Co₃BeSi₄ [R-3m] was studied in r²SCAN, where its calculated bandgap energy equals 0.00 eV. KTlIn₂Se₄ [I422] was studied in HSE, where its calculated bandgap energy equals 2.84 eV. Within r²SCAN, ScHfOsIr [F-43m] is found to have a calculated bandgap energy of 0.00 eV. Within r²SCAN, LuSc7O4 [R3m] is found to have a calculated bandgap energy of 0.00 eV. Ca₂PbGeTe₄ [Cmmm] was studied in r²SCAN+rVV10, where its calculated bandgap energy equals 1.05 eV. NaTaO₂ [P6₃/mmc] was studied in HSE, where its calculated bandgap energy equals 2.31 eV. Na₅Cu₃Ti₄O₁₂ [C2/m] was studied in r²SCAN+U, where its calculated bandgap energy equals 2.16 eV. Ti₂Co₂SnTe [I-42d] was studied in HSE, where its calculated bandgap energy equals 1.35 eV. Within HSE, CuW₂N₃ [P-3m1] (remark: without spin-orbit coupling) is found to have a calculated bandgap energy of 0.05 eV. Within r²SCAN, Pd₃SnO₈ [P2₁/c] is found to have a calculated bandgap energy of 0.53 eV. Within HSE, SiO₂ (silica) [C2/m] is found to have a calculated bandgap energy of 8.48 eV. In the lab, SiO2 (amorphous, fused silica) shows a band gap of 9.0 eV (298 K). BiSbTe₄ [P3m1] was studied in HSE, where its calculated bandgap energy equals 0.79 eV. CoRhIrS4 [Imma] was studied in HSE, where its calculated bandgap energy equals 1.05 eV. Within HSE, As2S3 [P21] is found to have a calculated bandgap energy of 2.56 eV. In experiments on As2S3 (amorphous), the optical gap is 2.22 eV. Within r²SCAN, ZnPtO₂ [P4₂/mmc] is found to have a calculated bandgap energy of 0.63 eV. Within HSE, Cs4Zn2SnGeTe8 [Cc] is found to have a calculated bandgap energy of 1.27 eV. Within HSE, NaSiB₆ [Imma] is found to have a calculated bandgap energy of 2.69 eV. KIrTe₂ [R-3m] was studied in HSE, where its calculated bandgap energy equals 1.58 eV. Be₂Si₅N₈ [Pmn2₁] was studied in HSE, where its calculated bandgap energy equals 5.93 eV. Within HSE, NdAsSe [Amm2] (remark: 4f levels left out) is found to have a calculated bandgap energy of 0.51 eV. Be₆Al₄Si₈C₁₁N₄ [P3m1] was studied in DD-r²SCANH, where its calculated bandgap energy equals 2.63 eV. Within HSE, KAgTe [P6₃/mmc] is found to have a calculated bandgap energy of 1.42 eV. SrFe₂O₄ [Cmc2₁] was studied in HSE, where its calculated bandgap energy equals 4.60 eV. BaMgNi₂O₆ [R-3] was studied in HSE, where its calculated bandgap energy equals 3.04 eV.